Calculated properties

[PBEsol] Ge₅Se₇ in C2/m, No. 12, +3% uniaxial strain along [100]: cell volume per atom = 22 Å^3/atom
[MACE-MPA-0 (machine-learned potential)] BiOF in R-3m: arithmetic mean of the Voigt and Reuss shear moduli = 28.34 GPa, Hill-averaged Young's modulus = 71.99 GPa, single-crystal elastic constant C11 = 122.1 GPa, single-crystal elastic constant C12 = 49.78 GPa, single-crystal elastic constant C13 = 32.19 GPa, single-crystal elastic constant C33 = 51.04 GPa
[r²SCAN] Ga₂MgGeN₄ in I-42m, No. 121: cell volume per atom = 12 Å^3/atom
[PBEsol] Al₄GaPAs₄ in R3m, No. 160, +2.25% shear strain between [1-100] and [11-20]: hole eff. mass (directional harmonic avg.) = 0.216 m0, strain energy = 1.608 meV per atom, shear stress = 1.020 GPa
[r²SCAN] NbLiS₃ in R-3, No. 148: hole eff. mass (directional harmonic avg.) = 0.915 m0
[PBEsol] ZnBr₃ in C2, No. 5: min. optical phonon freq. at Γ (imag. as negative) = 30.52 1/cm, relative permittivity εr (electronic contribution, averaged over directions) = 3.861, mean long-wavelength refractive index = 1.965
[SevenNet-l3i5 (machine-learned potential)] Y₂MgSiSe₆ in R-3, No. 148: incompressibility = 51 GPa
[PBEsol+DMFT] Al₂Rh₄FeAg in P4/mmm, No. 123: calculated bandgap energy = 0.0 eV
[TM] Ni₉CoMn₂ in P4/mmm, No. 123: D(E) averaged from about 0.4 eV below to about 0.4 eV above EF = 0.887 states/eV per atom, electron spin polarization in an energy window around EF = -38.15 %, largest single-site spin moment (m_max) = 3.399 Bohr magnetons
[HSE06] Pd₂IrTi₃Ge₂Si in Amm2, No. 38 (remark: doubtful: it includes the strain energy of another functional's geometry): formation enthalpy = -0.9 eV atom⁻¹
[PBEsol] Y3CuAg2Mg3 in P-62m: cell volume per atom = 22 Å^3/atom
[r2SCAN+D3(BJ)] C₇H₁₁NO₄ in P2₁, No. 4, at 4 GPa (remark: without LO-TO splitting): highest Γ-point phonon frequency = 3597 1/cm
[r2SCAN+rVV10] Sn₂GeSSe₅ in P3m1, No. 156 (remark: doubtful: the gap is so narrow that the bands may be inverted): hole eff. mass (directional harmonic avg.) = 0.565 m0
[PET-MAD-S 1.6 (machine-learned potential)] AuInRb₂H₆ in I4/mmm, No. 139: cell volume per atom = 15 Å^3/atom
[PBEsol+D3(BJ)] As₂S₃ in P2₁/m, No. 11: hole eff. mass (directional harmonic avg.) = 0.424 m0
[HSE06] Zn₅Hg₂S₅Se₂ in R3m, No. 160, -0.8% biaxial strain in the (0001) plane: out-of-plane strain normal to (0001) = 0.551 %